DFT results

Ba3ScP3 (P21/c, no. 14) was studied in r2SCAN+rVV10, where its electron density of states mass equals 2.9 m_e, its effective density of conduction states at 300 K equals 1.3e+20 per cm³, its distance to the next conduction band equals 0.00 eV, its hole mass equals 2.6 m_e, its hole density of states mass equals 4.5 m_e and its effective density of valence states at 300 K equals 2.4e+20 per cm³. BaSrZnWO6 (F-43m, no. 216) was studied in DFT (r2SCAN), where its bulk modulus equals 148 GPa. Within DFT (r2SCAN), MgMn2S4 (Imma, no. 74) is found to have a volume of 18.9 Å³/atom. Tl3AgTe2 (P21/c, no. 14) was studied in r2SCAN+rVV10, where its elastic constant (C11) equals 49.3 GPa, its elastic constant (C12) equals 19.7 GPa, its elastic constant (C13) equals 26.3 GPa, its elastic constant (C22) equals 36.4 GPa, its elastic constant (C23) equals 21.9 GPa and its elastic constant (C33) equals 55.5 GPa.